Simulation summary

Crystal & Space group & System & Method & Nuclear quadrupole coupling constant of ¹¹B [MHz] & Quadrupolar asymmetry parameter η$_{Q}$ & Spin-up minus spin-down electron count in the atom's Voronoi cell [electrons] & s-orbital spin population in the atom's PAW sphere [electrons] & p-projected spin magnetization within the atom's PAW sphere [electrons] \\
\hline
h-boron nitride & No. 194 & Si replacing B paired with a N vacancy (Si$_{B}$–V$_{N}$), at the measured lattice, charge -1, spin 1/2, about C2 symmetry, nucleus: B with 2 N at 1.43 to 1.48 Å and 1 Si at 1.96 Å, 1.96 Å from the atom with the most spin, mean of 2 alike & HSE & 3.75 & 0.37 & 0.158 & 0.007 & 0.061 \\